{"compound": "YPd2Ge2", "space_group": "I4/mmm", "system": "+1% uniaxial strain along [100], other dimensions held", "method": "HSE06 hybrid DFT", "remark": "without LO-TO splitting", "highest-frequency Γ mode without LO–TO splitting [1/cm]": 262}
{"compound": "ZnSnCl6", "space_group": "R-3", "system": "lattice parameters set to CdSnCl6 values", "method": "HSE06 hybrid DFT", "calculated VBM–CBM gap [eV]": 2.83}
{"compound": "Mn3SnAs", "space_group": "P-4m2", "method": "DFT (PBEsol)", "net magnetic moment μ [Bohr magnetons per atom]": 0.00}
{"compound": "Mn (manganese metal)", "space_group": "R-3m", "method": "WC", "electronic DOS in a window of about ±0.2 eV centered on the Fermi energy [states/eV per atom]": 1.395, "avg. Fermi velocity vF [10⁵ m/s]": 2.927}
{"compound": "MgPb4Se5", "space_group": "R3m", "method": "GW (G0W0 from r²SCAN)", "calculated minimum direct energy gap [eV]": 1.704}
{"compound": "Cs2Ga2BrCl5", "space_group": "P1", "system": "+1% biaxial strain parallel to (001)", "method": "DFT (PBEsol)", "cell volume per atom [Å^3/atom]": 35.0}
{"compound": "InAl3As3Sb", "space_group": "P3m1", "method": "r2SCAN meta-GGA", "remark": "without LO-TO splitting", "highest-frequency Γ mode without LO–TO splitting [1/cm]": 375}
{"compound": "Zn2In3GaO8", "space_group": "R-3m", "method": "r²SCAN+D4", "remark": "doubtful", "hole eff. mass (directional harmonic avg.) [m0]": 1.475}